| formula | space group | case | measured | theory | result |
|---|---|---|---|---|---|
| LaOCl | P4/nmm | - | - | PBEsol | elastic constant C33 101.8 GPa; elastic constant C44 32.84 GPa; Poisson's ratio (Hill average) 0.293; longitudinal speed of sound in a polycrystal 4.844 km/s; transverse speed of sound in a polycrystal 2.619 km/s; elastic Debye temperature 326.8 K |
| InScN2 | P4/mmm | - | - | PBE | elastic constant C33 275.9 GPa; elastic constant C44 125.7 GPa; Poisson's ratio (Hill average) 0.240; longitudinal speed of sound in a polycrystal 7.185 km/s; transverse speed of sound in a polycrystal 4.201 km/s; elastic Debye temperature 600.2 K |
| SiSSe | P3m1 | - | - | optB88-vdW | elastic constant C33 37.58 GPa; elastic constant C44 10.00 GPa |
| hexagonal WO3 | P6/mmm | - | - | PBE | elastic constant C33 559.1 GPa; elastic constant C44 59.07 GPa |
| lead(II) oxide (PbO) | P4/nmm | - | - | rVV10 | elastic constant C33 24.44 GPa; elastic constant C44 17.42 GPa |
| ZrSi5N8 | I-4 | - | - | GFN1-xTB (tight binding) | elastic constant C33 241.9 GPa; elastic constant C44 74.85 GPa |
| TaSi5C6 | P31m | - | - | GFN1-xTB (tight binding) | elastic constant C33 360.9 GPa; elastic constant C44 71.76 GPa; Poisson's ratio (Hill average) 0.310; longitudinal speed of sound in a polycrystal 8.001 km/s; transverse speed of sound in a polycrystal 4.201 km/s; elastic Debye temperature 614.5 K |
| AlLaS3 | I-4m2 | at the lattice parameters of LaAlSe3 | - | PBEsol | elastic constant C33 72.19 GPa; Poisson's ratio (Hill average) 0.254; longitudinal speed of sound in a polycrystal 4.729 km/s; transverse speed of sound in a polycrystal 2.714 km/s; elastic Debye temperature 291.9 K |
| r-boron nitride | - | - | BN (cubic, F-43m): Poisson's ratio 0.15 | r2SCAN+rVV10 | elastic constant C33 37.93 GPa; elastic constant C44 6.70 GPa; Poisson's ratio (Hill average) 0.217 |
| BaCaZr2O6 | P4/mmm | - | - | r2SCAN | elastic constant C33 335.7 GPa; elastic constant C44 60.51 GPa; Poisson's ratio (Hill average) 0.278; longitudinal speed of sound in a polycrystal 7.300 km/s; transverse speed of sound in a polycrystal 4.048 km/s; elastic Debye temperature 551.9 K |
| wurtzite SiGe | P63mc | - | - | LDA | elastic constant C33 199.1 GPa; elastic constant C44 45.57 GPa; Poisson's ratio (Hill average) 0.224; Vickers hardness (empirical estimate) 8.786 GPa; longitudinal speed of sound in a polycrystal 6.397 km/s; transverse speed of sound in a polycrystal 3.814 km/s |
| InH2F | P4/mmm | - | - | PBE | elastic constant C33 216.4 GPa; elastic constant C44 11.03 GPa; Poisson's ratio (Hill average) 0.287; longitudinal speed of sound in a polycrystal 4.966 km/s; transverse speed of sound in a polycrystal 2.712 km/s; elastic Debye temperature 360.0 K |
| akimotoite (magnesium metasilicate) | - | - | C33 382 GPa (ilmenite structure, 298 K), C44 106 GPa (ilmenite, single crystal), Poisson's ratio 0.24 (akimotoite), longitudinal speed of sound 10.1 km/s (ilmenite, 298 K, isotropic average from elastic moduli), transverse speed of sound 5.89 km/s (ilmenite, 298 K, isotropic average from elastic moduli), Debye temperature 943 K (ilmenite, from elastic constants, from room-temperature mean sound velocity) | LDA | elastic constant C33 372.7 GPa; elastic constant C44 111.0 GPa; Poisson's ratio (Hill average) 0.243; longitudinal speed of sound in a polycrystal 10.05 km/s; transverse speed of sound in a polycrystal 5.860 km/s; elastic Debye temperature 945.8 K |
| D023 HfAl3 | I4/mmm | - | - | PBE | elastic constant C33 202.7 GPa; elastic constant C44 80.82 GPa; Poisson's ratio (Hill average) 0.191; longitudinal speed of sound in a polycrystal 5.848 km/s; transverse speed of sound in a polycrystal 3.614 km/s; elastic Debye temperature 459.9 K |
| Al3LaO6 | R3 | - | - | PBE | elastic constant C33 331.8 GPa; elastic constant C44 75.41 GPa; Poisson's ratio (Hill average) 0.273; longitudinal speed of sound in a polycrystal 7.796 km/s; transverse speed of sound in a polycrystal 4.358 km/s; elastic Debye temperature 663.2 K |
| PbMg | R-3m | at the lattice parameters of InPb | - | PBEsol | elastic constant C33 30.24 GPa; elastic constant C44 4.03 GPa; Poisson's ratio (Hill average) 0.356; longitudinal speed of sound in a polycrystal 2.325 km/s; transverse speed of sound in a polycrystal 1.099 km/s; elastic Debye temperature 120.4 K |
| Cd4Se3Te | P3m1 | - | - | r2SCAN | elastic constant C33 77.51 GPa; elastic constant C44 12.32 GPa; Poisson's ratio (Hill average) 0.363; longitudinal speed of sound in a polycrystal 3.476 km/s; transverse speed of sound in a polycrystal 1.614 km/s; elastic Debye temperature 173.4 K |
| TiHfSr2O6 | P4/mmm | - | - | PBEsol | elastic constant C33 359.8 GPa; elastic constant C44 95.76 GPa |
| Au3CsSe2 | P-3m1 | - | - | PBE | elastic constant C33 7.37 GPa; elastic constant C44 4.69 GPa; Poisson's ratio (Hill average) 0.323; longitudinal speed of sound in a polycrystal 1.235 km/s; transverse speed of sound in a polycrystal 0.631 km/s; elastic Debye temperature 64.61 K |
| SnSiO4 | P-3m1 | - | - | PBE | elastic constant C33 215.4 GPa; elastic constant C44 13.52 GPa; Poisson's ratio (Hill average) 0.386; longitudinal speed of sound in a polycrystal 7.050 km/s; transverse speed of sound in a polycrystal 3.039 km/s; elastic Debye temperature 363.1 K |
| WNbTe4 | P-6m2 | - | - | rVV10 | elastic constant C33 47.58 GPa; elastic constant C44 14.68 GPa; Poisson's ratio (Hill average) 0.251 |
| TiSSe | P3m1 | - | - | PBE+D3(BJ) | elastic constant C33 49.68 GPa; elastic constant C44 10.00 GPa |
| beta-Si3N4 | P63/m | started as P63 | C33 600 GPa (β), C44 124 GPa (β, whiskers) | LDA | elastic constant C33 554.4 GPa; elastic constant C44 98.44 GPa; energy relative to the P63/m structure -0.01 meV/atom |
| ZrSnBa2O6 | P4/mmm | - | - | PBE | elastic constant C33 261.1 GPa; elastic constant C44 89.88 GPa |